MgAl2S4 (magnesium thioaluminate) (No. 111) was studied in r²SCAN, where its one-third of the trace of the high-frequency dielectric tensor equals 4.191, its long-wavelength index of refraction (isotropic average) equals 2.047 and its extraordinary minus ordinary refractive index equals -0.069.